According to HSE06@PBE, cubic I6NaPtRb (space group F-43m) has a theoretical lowest direct bandgap of 0.901 eV.

According to PBE0@PBE, rhombohedral Bi2O6PbSn (space group R32) (at a pressure of 5 GPa) has a theoretical lowest direct bandgap of 2.291 eV.

According to HSE06@PBE, trigonal Al2As6Ga3In (space group P3m1) (+1% equibiaxial strain in (11-20), other strain components zero) has a theoretical lowest direct bandgap of 0.886 eV.

According to rSCAN, monoclinic CdMgO3Zn (space group Cm) (+0.5% (001) biaxial strain) has a theoretical lowest direct bandgap of 1.207 eV.

At the GW (G₀W₀@PBE) level, monoclinic Hf3O8Si (space group P2/m) shows a theoretical lowest direct bandgap of 4.638 eV.

At the GGA-PBE level, WZ AlAs (under uniaxial strain of -0.75% in the [1-100] direction) shows a theoretical lowest direct bandgap of 1.687 eV. When unstrained AlAs (zincblende, F-43m) is measured, the smallest direct gap is 3.02 eV (300 K).

According to GW (G₀W₀@PBE), orthorhombic GeN2Sn (space group Ima2) (+3% (010) biaxial strain) has a theoretical lowest direct bandgap of 2.391 eV.

According to r²SCAN, tetragonal O6Pb2TiZr (space group I4mm) has a theoretical lowest direct bandgap of 3.034 eV.

According to HSEsol, monoclinic Mo2S7SeW2 (space group Pm) has a theoretical lowest direct bandgap of 1.850 eV.

At the r2SCANh level, GeSi2 (space group Imm2) shows a theoretical lowest direct bandgap of 1.754 eV.

According to GGA-PBEsol, rhombohedral O8SiSn3 (space group R-3) (+2.4% (0001) biaxial strain) has a theoretical lowest direct bandgap of 1.008 eV.

At the GW (G₀W₀@PBE) level, hexagonal GaInS2 (space group P-6m2) shows a theoretical lowest direct bandgap of 1.944 eV.

At the HSE06@PBE level, hexagonal CdS (space group P63mc) (at a pressure of 0.5 GPa) shows a theoretical lowest direct bandgap of 1.965 eV. As measured, CdS (sphalerite, F-43m) at ambient pressure has a band gap of 2.4 eV.

At the GW (G₀W₀@PBE) level, B3 OZn shows a theoretical lowest direct bandgap of 1.724 eV. When OZn (F-43m) is measured, the band gap is 3.27 eV (zinc blende).

According to AM05, tetragonal Hf3O8Ti (space group I-42m) (same cell size and shape as Hf3ZrO8) has a theoretical lowest direct bandgap of 3.433 eV.

At the GGA-PBE level, trigonal Au3RbSe2 (space group P-3m1) shows a theoretical lowest direct bandgap of 1.629 eV.